Task: estimate the r²SCAN result for trigonal WTaN2 (space group P3m1).
Answer: formation energy -0.46 eV per atom